DFT results

[DD-r²SCANH with spin-orbit coupling] Mg2NbN3 (magnesium niobium nitride) [Cc]: DD-r2SCANH minimum direct gap minus fundamental gap = 0.22 eV
[DD-r²SCANH] HB3O4 [I2_12_12_1]: DD-r2SCANH minimum direct gap minus fundamental gap = 0.00 eV
[DD-r²SCANH with spin-orbit coupling] Rh2O3 (rhodium oxide) [P2_1/m]: DD-r2SCANH minimum direct gap minus fundamental gap = 0.33 eV
[DD-r²SCANH] Al2S3 [Cc]: DD-r2SCANH minimum direct gap minus fundamental gap = 0.12 eV
[DD-r²SCANH with spin-orbit coupling] Rb2NiCl6 (rubidium nickel chloride) [P-3m1]: DD-r2SCANH minimum direct gap minus fundamental gap = 0.07 eV
[DD-r²SCANH with spin-orbit coupling] LuCu2ScS4 (lutetium copper scandium sulfide) [Pm]: DD-r2SCANH minimum direct gap minus fundamental gap = 0.29 eV
[DD-r²SCANH with spin-orbit coupling] RbKO [P-43m]: DD-r2SCANH minimum direct gap minus fundamental gap = 0.00 eV
[DD-r²SCANH with spin-orbit coupling] Sr2Sb2O2S3 [P2/c]: DD-r2SCANH minimum direct gap minus fundamental gap = 0.01 eV
[DD-r²SCANH with spin-orbit coupling] cubic Na3SbSe4 [I-43m]: DD-r2SCANH minimum direct gap minus fundamental gap = 0.00 eV
[DD-r²SCANH with spin-orbit coupling] K2SnF6 [P21/c]: DD-r2SCANH minimum direct gap minus fundamental gap = 0.00 eV
[DD-r²SCANH with spin-orbit coupling] RbAgHgTe2 (rubidium silver mercury telluride) [I-4m2]: DD-r2SCANH minimum direct gap minus fundamental gap = 0.07 eV
[DD-r²SCANH with spin-orbit coupling] smithsonite (ZnCO3) [R-3c]: DD-r2SCANH minimum direct gap minus fundamental gap = 0.96 eV
[DD-r²SCANH] KBH4 [F-43m]: DD-r2SCANH minimum direct gap minus fundamental gap = 0.00 eV
[DD-r²SCANH with spin-orbit coupling] Cs-Au-Bi compound Cs3Au3Bi2 [R-3m]: DD-r2SCANH minimum direct gap minus fundamental gap = 0.49 eV
[DD-r²SCANH] BeCO3 [Pma2]: DD-r2SCANH minimum direct gap minus fundamental gap = 0.30 eV
[DD-r²SCANH with spin-orbit coupling] RbNi(SeH)Se [P21/m]: DD-r2SCANH minimum direct gap minus fundamental gap = 0.04 eV
[DD-r²SCANH with spin-orbit coupling] RbNaCu6S4 (rubidium sodium copper sulfide) [P-1]: DD-r2SCANH minimum direct gap minus fundamental gap = 0.00 eV
[DD-r²SCANH with spin-orbit coupling] tetragonal BiOBr [P4/nmm]: DD-r2SCANH minimum direct gap minus fundamental gap = 0.19 eV
[DD-r²SCANH with spin-orbit coupling] Rb2PtCl6 (rubidium platinum chloride) [Fm-3m]: DD-r2SCANH minimum direct gap minus fundamental gap = 0.00 eV
[DD-r²SCANH with spin-orbit coupling] Cs2SrBr2Cl2 [I212121]: DD-r2SCANH minimum direct gap minus fundamental gap = 0.00 eV
[DD-r²SCANH with spin-orbit coupling] RbAu3Se2 [P-3m1]: DD-r2SCANH minimum direct gap minus fundamental gap = 0.47 eV
[DD-r²SCANH with spin-orbit coupling] zircon-type NbBO4: DD-r2SCANH minimum direct gap minus fundamental gap = 0.03 eV
[DD-r²SCANH with spin-orbit coupling] NaBiB2O6 [R-3]: DD-r2SCANH minimum direct gap minus fundamental gap = 0.50 eV
[DD-r²SCANH with spin-orbit coupling] NaTl2Cl3 (sodium thallium chloride) [I4/mmm]: DD-r2SCANH minimum direct gap minus fundamental gap = 0.00 eV